Formula & Symmetry & System & Functional & Remark & Result \\
\hline
Ti2SeS & P-3m1 & 4:4 superlattice & hybrid DFT (HSE06) & - & near-Fermi-level density of states (DOS, window half-width ≈ 0.4 eV) 0.399 states/eV per atom \\
TiVN2 & R-3m & 1 + 1 superlattice & WC & - & computed band gap Eg 0.00 eV \\
NbSeS & C2/m & - & rMS-RPBEl & doubtful: it includes the strain energy of another functional's geometry & heat of formation -0.81 eV/atom \\
CdInBiSe & R3m & - & DFT (PBEsol) & - & near-Fermi-level density of states (DOS, window half-width ≈ 0.4 eV) 0.090 states/eV per atom \\
InAl2GaAs2Sb2 & P1 & - & EV93 & - & computed band gap Eg 1.09 eV \\
Pt2AgGa & P4/mmm & - & SCAN & - & near-Fermi-level density of states (DOS, window half-width ≈ 0.4 eV) 0.237 states/eV per atom \\
CaSn2S3 & P-3m1 & - & DFT (PBEsol) & - & second-order elastic constant C33 94.12 GPa; second-order elastic constant C44 49.74 GPa; maximum zone-centre vibrational frequency of the computational cell 254.7 1/cm; Poisson's ratio from the Hill-averaged bulk and shear moduli 0.269; vL (polycrystal) 4.930 km/s; aggregate shear-wave velocity VS 2.773 km/s \\
GeIBr & P-3m1 & 4 + 4 superlattice & r²SCAN+rVV10 & - & density 4.793 g/cm³; average nearest-neighbor distance 2.895 Å; a-axis lattice constant 4.121 Å; c lattice constant 26.33 Å; I–neighbour distance averaged over the 3 closest atoms 2.984 Å; Br–neighbour distance averaged over the 3 closest atoms 2.833 Å \\